Computed values

| Formula | Space group | Theory | Volume [Å³/atom] |
|---|---|---|---|
| Sn₂Ge₂SeSTe₂ | Pm, monoclinic | r2SCAN+rVV10 | 27.2 |